DFT results

HSE06 on r2SCAN+rVV10 geometries run on freestanding (101)-oriented ZrO₂ thin film 6 cation layers thick, cut from the ferroelectric orthorhombic Pca2_1 phase, P along c, adsorption of 1 OH⁻ on the P+ surface and 1 H⁺ on the P− surface per 37 Å² (remark: not checked against measurements; sensitive to the arrangement of H; the k-mesh can miss a band edge) finished: bulk-referenced electron affinity (positive polarization face) = 1.45 eV, electron affinity χ of the negatively poled surface, referenced to the bulk conduction band minimum = 1.42 eV
HSE06 on r2SCAN+rVV10 geometries run on freestanding (001)-oriented Hf₀.₅Zr₀.₅O₂ thin film 6 cation layers thick, cut from the ferroelectric orthorhombic Pca2_1 phase, P ∥ c, alternating Hf/Zr planes, 1×2 cell, 1 OH⁻ (+ face) and 1 H⁺ (− face) adsorbed per 53 Å² (remark: not checked against measurements; sensitive to the arrangement of H; the k-mesh can miss a band edge) finished: bulk-referenced electron affinity (positive polarization face) = 3.12 eV, electron affinity χ of the negatively poled surface, referenced to the bulk conduction band minimum = 2.03 eV
one-shot HSE06 on r2SCAN+rVV10 orbitals and geometries run on free-standing HfO₂ slab (parent phase: tetragonal P42/nmc, orientation: (112), cation layers: 8), reference cell for hkl: 3.6 × 3.6 × 5.2 Å, adsorbate loading per face: 1 HCl per 36 Å² (remark: not checked against measurements; it may have no barrier to the lower form; sensitive to the arrangement of H; only metastable; the k-mesh can miss a band edge) finished: electron affinity E_vac − EC (bulk EC, avg. of both faces) = 3.23 eV